Calculated properties

freestanding (100)-oriented tetragonal ZrO<sub>2</sub> (P42/nmc) thin film with a thickness of 8 cation layers, indices w.r.t. 3.6×3.6×5.2 Å cell, 2×1 in-plane repeat, clean
functional: r2SCAN+rVV10
remark: not checked against measurements; it may have no barrier to the lower form; only metastable
mean bond length in cation layer 1 (counted from the face with the higher vacuum level): 2.058 Å
mean bond length in cation layer 2 (counted from the face with the higher vacuum level): 2.146 Å
mean bond length in cation layer 3 (counted from the face with the higher vacuum level): 2.155 Å
mean bond length in cation layer 4 (counted from the face with the higher vacuum level): 2.155 Å
mean bond length in cation layer 5 (counted from the face with the higher vacuum level): 2.157 Å
mean bond length in cation layer 6 (counted from the face with the higher vacuum level): 2.175 Å